Calculated properties

At the r²SCAN level, AgY6S4 (space group Cmcm, #63) shows a G of 44.0 GPa, a modulus of elasticity of 112 GPa, a ν of 0.28, a calculated density of 5.01 g/cm^3, a bulk modulus of elasticity of 83.5 GPa and an A^U of 0.41.
According to r²SCAN, BiLi6RbO6 (space group R-3m, #166) has a G of 53.9 GPa, a modulus of elasticity of 135 GPa, a ν of 0.25, a calculated density of 4.75 g/cm^3, a bulk modulus of elasticity of 89.1 GPa and an A^U of 0.42.
At the r²SCAN level, PdZr4Si (space group P4/mcc, #124) shows a G of 52.6 GPa, a modulus of elasticity of 139 GPa, a ν of 0.32, a calculated density of 6.97 g/cm^3, a bulk modulus of elasticity of 130 GPa and an A^U of 0.22.
According to r²SCAN, ScPd4Au (space group Cmmm) has a G of 60.8 GPa, a modulus of elasticity of 162 GPa, a ν of 0.33, a calculated density of 11.6 g/cm^3, a bulk modulus of elasticity of 163 GPa and an A^U of 0.65.
At the r²SCAN level, Hf2ScN2 (space group Immm, #71) shows a G of 113 GPa, a modulus of elasticity of 281 GPa, a ν of 0.24, a calculated density of 10.2 g/cm^3, a bulk modulus of elasticity of 175 GPa and an A^U of 0.52.
According to r²SCAN, GaPdNiSc (space group F-43m, #216) has a G of 39.1 GPa, a modulus of elasticity of 107 GPa, a ν of 0.37, a calculated density of 7.88 g/cm^3, a bulk modulus of elasticity of 143 GPa and an A^U of 0.98.
According to r²SCAN, weberite-type Na2Te2O7 has a G of 81.0 GPa, a modulus of elasticity of 196 GPa, a ν of 0.21, a calculated density of 5.01 g/cm^3, a bulk modulus of elasticity of 110 GPa and an A^U of 0.23.
According to r²SCAN, CuNi4Mg5 (space group P4/mmm, #123) has a G of 45.6 GPa, a modulus of elasticity of 117 GPa, a ν of 0.29, a calculated density of 4.98 g/cm^3, a bulk modulus of elasticity of 91.5 GPa and an A^U of 2.5.
According to r²SCAN+rVV10, Sn3Ba14As12 (space group R3, #146) has a G of 21.7 GPa, a modulus of elasticity of 54.2 GPa, a ν of 0.25, a calculated density of 5.41 g/cm^3, a bulk modulus of elasticity of 35.9 GPa and an A^U of 0.13.
At the r²SCAN level, ordered PbZr0.2Ti0.8O3 (space group Cmm2, #35) shows a G of 46.1 GPa, a modulus of elasticity of 117 GPa, a ν of 0.27, a calculated density of 7.73 g/cm^3, a bulk modulus of elasticity of 55.7 GPa and an A^U of 4.5.
According to r²SCAN, SrIr2P2 (space group P3221) has a G of 58.7 GPa, a modulus of elasticity of 155 GPa, a ν of 0.32, a calculated density of 9.54 g/cm^3, a bulk modulus of elasticity of 142 GPa and an A^U of 0.54.
According to r²SCAN+rVV10, C3H3NO2S2 (space group P2_1/c, #14) has a G of 8.2 GPa, a modulus of elasticity of 21.1 GPa, a ν of 0.29, a calculated density of 1.92 g/cm^3, a bulk modulus of elasticity of 15.3 GPa and an A^U of 4.7.
At the r²SCAN level, Ru2O2F3 (space group C2/c, #15) shows a G of 66.0 GPa, a modulus of elasticity of 168 GPa, a ν of 0.27, a calculated density of 6.22 g/cm^3, a bulk modulus of elasticity of 119 GPa and an A^U of 2.1.
At the r²SCAN level, Al7Ca2 (space group R-3m, #166) shows a G of 33.3 GPa, a modulus of elasticity of 85.2 GPa, a ν of 0.28, a calculated density of 2.46 g/cm^3, a bulk modulus of elasticity of 64.2 GPa and an A^U of 0.09.
According to r²SCAN, GaPt2Y2 (space group Immm, #71) has a G of 40.0 GPa, a modulus of elasticity of 108 GPa, a ν of 0.35, a calculated density of 10.3 g/cm^3, a bulk modulus of elasticity of 121 GPa and an A^U of 0.92.
At the r²SCAN level, Ga2Ti6N (space group P4/mmm, #123) shows a G of 62.1 GPa, a modulus of elasticity of 163 GPa, a ν of 0.31, a calculated density of 5.48 g/cm^3, a bulk modulus of elasticity of 141 GPa and an A^U of 0.55.